amorphous HfO2 with 6.7 OH per nm², F atom (in CHF2; bonded to C, and to Hf of the surface) of reacted CF2 (turned into CHF2 (with H from the slab, on Hf and O)), coverage 0.84 per nm²; r²SCAN+rVV10 (remark: one small patch, and a learned potential made the glass; other products may be lower); length of the F–C bond 1.46 angstrom; F(adsorbate)-Hf(surface) bond distance 2.46 angstrom; height above the topmost non-hydrogen atom of the adsorbate-free surface -0.8 angstrom
amorphous Ga-Zn oxide (Ga:Zn = 2:1), Ga atom (bonded to 4 O; 3.05 Å from the defect) at an O vacancy holding two H (charge 0; as two H on metals; the missing O was bonded to 2 Ga and 1 Zn; nearest metals Ga at 1.7 Å, Zn at 1.8 Å, Ga at 2.1 Å, Ga at 3.0 Å and Ga at 3.3 Å); DFT (r2SCAN) (remark: such values missed their lab check; a learned potential made the glass); NQCC C_Q for Ga-71 -21.4 MHz; η (EFG) 0.54
amorphous gallium zinc oxide with an atomic Ga:Zn ratio of 1:1, O atom (bonded to 1 Ga and 2 Zn; 2.98 Å from the defect) at interstitial H (charge -1; as a hydroxyl; nearest metals Zn at 2.2 Å, Zn at 2.3 Å, Zn at 2.4 Å, Zn at 2.5 Å and Zn at 2.8 Å); HSE06 on r²SCAN geometries (remark: such values missed their lab check; a learned potential made the glass; metals trap two of the electrons; includes a lasting rearrangement of the glass); ¹⁷O C_Q 5.62 MHz
the aqueous cleavage of the Ti-O bond of Ti(OH)F2-OTi(OH)3 (a cluster model of TiO2) by HF with H3O⁺, 3 further explicit waters, etchant at 1 mol/L, its parts already together, a path on which the metal first binds the new group; PBE0-D3(BJ)/SMD//B3LYP-D4 (remark: this method missed its lab check; the metal has fewer neighbors than in many solids, so may react far more easily than its film; the metal may hold too few waters; ωB97M-V's barriers on metals are below measured ones; forms with a further bridge, which can be much lower, were left out); Δ‡G at 25 °C (greatest increase from the reactants or any preceding local minimum) 53.6 kJ mol⁻¹; log10 of the pseudo-first-order Eyring rate constant per bond in s⁻¹ at 25 °C and 1 mol/L preassociated etchant 3.4